Computed values

Crystal & Symmetry & Case & Method & Remark & Result \\
\hline
InScGaAlO6 & R3, #146 & - & MACE-MPA-0 (machine-learned potential) & - & heat of formation -2.60 eV per atom \\
(110) ScVSi4 surface & F222, #22 & 4.1 Å slab & DFT (PBE) & - & workfunction 3.81 eV \\
MgO & Fm-3m & Bi substituting for Mg, 6.25% Bi & DFT-LDA & doubtful & net spin magnetic moment per cell 0.001 Bohr magnetons; maximum atom-resolved spin moment 0.000 Bohr magnetons \\
Pt2SSe2Te & P3m1, #156 & - & r2SCAN+D3(BJ) & - & near-Fermi-level density of states (DOS, window half-width ≈ 0.4 eV) 0.215 states/eV per atom \\